{"compound": "Ge(100)-(2×1), with one OH and one H on each dimer, and every OH on the same side of the row, after replacing 1.6 OH per nm² by Cl", "system": "removal of one surface atom as GeCl2(g), 1.28 nm² cell", "method": "HSE06//r2SCAN+rVV10", "remark": "not checked against measurements; an upper bound", "removal energy (at the easiest site found, with any ligands taken from the surface) [eV]": 3.59}
{"compound": "Si–N bond cleavage in the silicon nitride cluster model Si(NHSiH₃)(NH₂)₂-NH₂ by HF with H₃PO₄ in aqueous solution", "system": "extra explicit H2O: 3, etchant: 1 mol/L, preassociated, mechanism: associative", "method": "ωB97M-V/SMD//B3LYP-D4", "remark": "this method missed its lab check", "electronic energy of the third intermediate relative to the separated reactants (adduct) [kJ/mol]": -206.5, "electronic energy of the fourth transition state relative to the separated reactants (Si-O breaks and H transfer) [kJ/mol]": -120.4, "electronic energy of the fourth intermediate relative to the separated reactants (adduct) [kJ/mol]": -179.0, "electronic energy of the fifth transition state relative to the separated reactants (Si-N breaks) [kJ/mol]": -118.2, "electronic energy of the product complex relative to the separated reactants [kJ/mol]": -220.2}
{"compound": "α-cristobalite SiO2(101) with 4.9 single silanols per nm²", "system": "band of the rock of CH3 bonded to C (mixed with the Si-O stretch of O bonded to Al and Si; the 2nd highest in wavenumber of 5 such; 3 modes per cell) at the reacting site after the step O-SiMe3* + [AlMe2(OiPr)]2 → O-Al2Me3(OiPr)2* + SiMe4 (earlier: SiMe3(NMe2) binds at O-H and loses NMe2 as HNMe2), 1.6 nm² cell", "method": "r2SCAN+rVV10", "remark": "not checked against measurements; the product may have lower forms", "infrared intensity (per cell, field normal to the surface) [km/mol]": 230}
{"compound": "Si nitride Si-N bond cleavage by HF₂⁻ (SiF₃-N(SiH₃)₂ cluster, aqueous phase)", "system": "etchant 1 mol dm⁻³, 1 additional explicit solvent water, associative mechanism", "method": "PBE0-D3(BJ)/SMD//B3LYP-D4", "remark": "this method missed its lab check; the change with temperature is unreliable; with so few waters the barrier may be far off; ωB97M-V's Si-N barriers are far below those from measured etch rates", "log10 of the Eyring rate per bond in s⁻¹ (80 °C, 1 mol/L of etchant)": 5.2}
{"compound": "non-crystalline In–Ga–Zn oxide with [In]:[Ga]:[Zn] = 5:1:6", "system": "O atom (bonded to 2 In and 1 Zn; 2.92 Å from the defect) at interstitial H (charge +1; as a hydroxyl; nearest metals Ga at 2.4 Å, In at 2.6 Å, Zn at 2.9 Å, In at 3.1 Å and In at 3.2 Å)", "method": "LAK on r2SCAN geometries", "remark": "such values missed their lab check; a learned potential made the glass", "quadrupole coupling C_Q of ¹⁷O [MHz]": 5.70}
{"compound": "bixbyite In₂O₃", "system": "Zn-Zn pair (Zn(In)–Zn(In)), charge -1, spin 1/2, on the In site with 6 O at a mean 2.18 Å and the In site with 6 O at a mean 2.19 Å, about C1 symmetry, nucleus: In with 6 O at 2.15 to 2.26 Å, 4.06 Å from the atom with the most spin", "method": "DD-PBE0 on HSE06 geometries", "remark": "this charge is never the stable one", "quadrupole coupling eQVzz/h of ¹¹⁵In [MHz]": -121, "net spin on the atom (in its Voronoi cell) [electrons]": -0.001}
{"compound": "Si₀.₅Ge₀.₅(100) passivated with OH on the Si end and H on the Ge end of every dimer, switching sides from one dimer to the next in the row", "system": "reacted RuO4 (split into O2Ru (on Ge and Si), O (on Si) and O (on Ge and Si)), surface coverage 0.82 nm⁻²", "method": "r2SCAN on r2SCAN+rVV10 geometries", "remark": "one random arrangement of the alloy; other products may be lower", "shift of the vacuum level by the adsorbate (relative to the adsorbate-free surface) [eV]": 0.50}
{"compound": "uncovered (110) surface of SnO₂ with the rutile structure", "system": "ordered monolayer of the carboxylic acid C7H5F9O2 (R-COOH → RCOO* + H*, R = 1H,1H,2H,2H-perfluorohexyl, H* on a surface anion), grafting density 1.86 molecules/nm², 2 per simulation cell", "method": "optB88-vdW on rev-vdW-DF2 geometries", "remark": "not checked against measurements; sensitive to the slab's thickness", "reaction energy per molecule (from the uncoated surface and the gas, negative if favourable) [eV]": -3.39}
{"compound": "wet-chemical oxidation by aqueous ClO⁻ of the Si-Si bond of Si(OH)F-Si on a Si(100)-like edge of a 10-atom Si cage cluster passivated with H", "system": "multistep oxidation in 1 M etchant with 3 extra explicit solvent waters", "method": "LC-ωPBE-D3(BJ)/SMD//B3LYP-D4", "remark": "this method missed its lab check; the change with temperature is unreliable; rough, as its top isn't a saddle; only the oxidant's O transfer was searched, and its Cl transfer may be much faster", "log10 of the Eyring rate per bond in s⁻¹ (80 °C, 1 mol/L of etchant)": 5.4}
{"compound": "a-GaZnO (Ga:Zn = 1:2)", "system": "O atom (neighbours Ga at 1.86 Å (which has 4 O), Zn at 2.01 Å (4 O), Zn at 2.01 Å (4 O), Zn at 2.18 Å (4 O); 2.73 Å from the defect) at an O vacancy (charge +2; the missing O was bonded to 4 Zn; nearest metals Zn at 2.1 Å, Zn at 2.4 Å, Zn at 2.5 Å, Zn at 2.9 Å and Ga at 3.0 Å)", "method": "LAK with a full core hole on r2SCAN geometries", "remark": "such values missed their lab check; a learned potential made the glass; includes a lasting rearrangement of the glass", "shift of the onset of the O K-edge absorption (relative to the same atom without the defect) [eV]": -0.60, "shift of the centroid of the O K-edge absorption (relative to the same atom without the defect) [eV]": -0.07}
{"compound": "Cl at the (213̄1) TB in hcp Ru", "system": "solute concentration at the boundary of 1 atom/0.93 nm²", "method": "RPBE", "remark": "only its sign in r2SCAN was checked against measurements", "Rice-Wang change in the work of separation per solute atom (negative if embrittling) (solute at its most stable site on either fracture surface) [eV]": -4.14}
{"compound": "(101) surface of ZnF₂", "system": "reaction Zn* + 2 F* + 2 CH4(g) → Zn vacancy + Zn(CH3)2(g) + 2 HF(g) at a top Zn atom (originally bonded to 5 F), surface unit cell of 1.32 nm²", "method": "rev-vdW-DF2//r2SCAN+rVV10", "remark": "r2SCAN+rVV10 missed its lab check on which materials etch", "overall reaction energy per atom removed [eV]": 4.68}